Computed values

compound; symmetry; system; functional; remark; result
Si (silicon); Fd-3m, No. 227; Bi_Si at the extrinsic Frank partial, Burgers vector 1/3⟨111⟩, line along ⟨110⟩, fault plane (111), core structure: 5/7 ring, with every atom fourfold, one defect per 15.4 Å of line; dielectric-dependent r²SCAN hybrid on r²SCAN geometries; the same calculation in r2SCAN missed its lab check; binding energy to the dislocation (positive if they attract, charge +1) 0.76 eV
GaAs (gallium(III) arsenide); F-43m, No. 216; arsenic vacancy in the core of the 90° As-core Shockley partial, Burgers vector 1/6⟨112⟩, line along ⟨110⟩, glide plane (111), core structure: glide set, with the double-period reconstruction, one defect per 16.0 Å of line; DFT-r2SCAN; "this method missed its lab check in Si; includes the potential of a charged line, which depends on the cell; a neighbour fills the vacancy at the core or in the bulk"; "binding energy to the dislocation (positive if they attract, Fermi level 0.2 eV above the valence band) 1.81 eV; binding energy to the dislocation (positive if they attract, Fermi level 0.82 eV above the valence band) 3.00 eV"